NiCO₅ [P1]; LDA; largest single-site spin moment (m_max): 0.000 μB
TlCdCrCl6 [P312], (11-20) surface, 13.0 Å film; HSE12; largest single-site spin moment (m_max): 2.888 μB